Simulation summary

formula; space group; system; theory; remark; highest Γ-point phonon frequency [1/cm]
ordered GaP0.4Sb0.6; I-4m2; on the lattice of Al5P2Sb3; PET-OMat-S+D3(BJ) (machine-learned potential); without LO-TO splitting; 327
ordered SrS0.5Te0.5; R-3m; -; GGA-PBEsol; without LO-TO splitting; 189
CuAcTeO6; P312; +2.4% shear strain between [11-20] and [0001]; MACE-MPA-0 (machine-learned potential); without LO-TO splitting; 647
Co3KCs2Se6; C2/m; +2.4% biaxial strain in the (100) plane; HSE; without LO-TO splitting; 284
ordered Ga0.25Al0.75N; Amm2; -0.5% biaxial strain in the (001) plane; r²SCAN; without LO-TO splitting; 745
HgCaC4N4S4; I-4; -; optB88-vdW; without LO-TO splitting; 2099
PbSn2Si; I-42d; +2% uniaxial strain along [110]; optB88-vdW; without LO-TO splitting; 288
RuCuZn2; P4/mmm; -; r²SCAN; without LO-TO splitting; 265
pyrite-type magnesium dioxide; -; -1.5% biaxial strain in the (001) plane; SevenNet-0 (machine-learned potential); without LO-TO splitting; 739
ordered LiHgP0.5Sb0.5; R3m; -1.5% uniaxial strain along [1-100]; r²SCAN; without LO-TO splitting; 295
InZrHfN; P-3m1; -; MACE-MPA-0 (machine-learned potential); without LO-TO splitting; 451
Ga2Pd; Fm-3m; -; HSE; without LO-TO splitting; 175
ordered Cs0.5Rb0.5GeF3; Pm; on the lattice of CsKGe2F6; r²SCAN; without LO-TO splitting; 569
Mn2FeGa; F-43m; -; HSE; "doubtful; without LO-TO splitting"; 215
NbZrF6; Fm-3m; on the lattice of TiNbF6; GGA-PBEsol; without LO-TO splitting; 647
IrPSe; P2_13; -; HSEsol+SOC; without LO-TO splitting; 438
Ti2Ba3S6; I4/mmm; +1% biaxial strain in the (001) plane, other dimensions held; r²SCAN; "doubtful; without LO-TO splitting"; 381
IrSrF6; R-3; -; r²SCAN; "doubtful: it relaxed to a cell whose proportions differ from the given one's by over 8%; without LO-TO splitting"; 622
Al3RhMg2; P6_3/mmc; -; GGA-PBEsol; without LO-TO splitting; 479
InAgSiTe4; I-4; -; PET-OMat-S (machine-learned potential); without LO-TO splitting; 336
CuAlTi2; P4/mmm; on the lattice of Ti2AlAg; GGA-PBEsol; without LO-TO splitting; 316
CdRb2F4; I4/mmm; -; vdW-DF2; without LO-TO splitting; 413
InAgGeSe4; I-4; +1% uniaxial strain along [001]; r²SCAN; without LO-TO splitting; 272
Ge2Se; Cmcm; at 2 GPa; rVV10; without LO-TO splitting; 284
AuNiCaSi2; I-4m2; -; HSE12s; without LO-TO splitting; 396
GaY3O; Pm-3m; -; GGA-PBEsol; without LO-TO splitting; 448
Ni5Co; P4/mmm; -; MACE-MPA-0 (machine-learned potential); without LO-TO splitting; 265
Cd3S2Se; Immm; at 1.5 GPa; HSE; without LO-TO splitting; 247
Al2B4As3Sb3; P3m1; on the lattice of Ga2B4As3Sb3; r²SCAN; without LO-TO splitting; 656
PtSnS2Se2; P3m1; -; r2SCAN+rVV10; without LO-TO splitting; 341
SnIn2S; I-42d; +0.75% uniaxial strain along [110]; PET-OMat-S (machine-learned potential); without LO-TO splitting; 207
RuHf2Zr; P4mm; -; PET-OMAD-S (machine-learned potential); without LO-TO splitting; 189